Computed values

[r2SCAN ΔSCF on r2SCAN+rVV10 geometries] bare TiN(100), surface Ti atom (bonded to 5 N, and to N of the adsorbate; 0.1 Å below the adsorbate-free surface's top heavy atom) beside intact adsorbed trimethyl(pyrrolidino)silane, coverage 0.86 per nm² (remark: its lab check passed, but had no case like this; its calibration, in a metal, may not carry over): Ti 2p3/2 BE (vs. EF, one-point calibration to experiment) = 454.90 eV
[r2SCAN ΔSCF on r2SCAN+rVV10 geometries] TiO2(110) (rutile, clean surface) (remark: its calibration, in a metal, may not carry over): titanium 2p3/2 ionisation energy (interior line, approx. 4 Å below the surface, relative to vacuum, calibrated against a single measured line) = 463.75 eV
[r2SCAN ΔSCF on r2SCAN+rVV10 geometries] pristine C54 TiSi2(001), surface Ti atom (bonded to 5 Si, and to O of the adsorbate; level with the adsorbate-free surface's top heavy atom) beside reacted O2 (split into 2 × O (on Si and Ti)), coverage 0.64 per nm² (remark: its lab check passed, but had no case like this; the thin slab distorts; the surface is metastable, as it has a lower form; its calibration, in a metal, may not carry over; other products may be lower): Ti 2p3/2 BE (vs. EF, one-point calibration to experiment) = 454.34 eV
[LAK ΔSCF on r2SCAN geometries] a-HfO2 between two Ti3AlC(001) contacts, mean line of the regular Ti atoms inside the electrode in a stack (remark: one small model of the interface): Ti 2p3/2 BE (vs. EF, calibrated to one measured line) = 454.17 eV
[LAK ΔSCF on r2SCAN geometries] a-HfO2 between two TiN(001) contacts, Ti atom (bonded to 5 N at 2.03 to 2.14 Å; 2.1 Å from the defect's centre; in the electrode's outer plane) at an O vacancy (2.0 Å into the amorphous HfO2 from the electrode's outer plane) in a stack (remark: atoms' shifts narrowly missed their lab check; one small model of the interface; the stack has a lower, rebuilt form): Ti 2p3/2 BE (vs. EF, calibrated to one measured line) = 454.73 eV, shift in the titanium 2p binding energy from its average in the interior of the electrode in the structure without the defect = -0.32 eV
[PBEsol ΔSCF on r2SCAN geometries] monoclinic ZrO2(010) between TiN(001) electrodes with 5.5 more O per nm², Ti atom (bonded to 5 N at 2.00 to 2.38 Å, 1 O at 2.20 Å and 1 Cl at 2.39 Å; bonded to the added Cl; in the electrode's outer plane) at Cl on O's site (2.1 Å into the monoclinic ZrO2(010) from the electrode's outer plane) in a stack (remark: atoms' shifts narrowly missed their lab check; one small model of the interface): Ti 2p3/2 BE (vs. EF, calibrated to one measured line) = 456.13 eV, shift in the titanium 2p binding energy from its average in the interior of the electrode in the structure without the defect = 0.64 eV, initial-state (IS) core-level shift ΔEIS of Ti 2p, with the mean binding energy inside the electrode of the defect-free system taken as zero = 0.65 eV, final-state contribution to the Ti 2p core-level shift relative to the mean line inside the electrode without the defect = -0.01 eV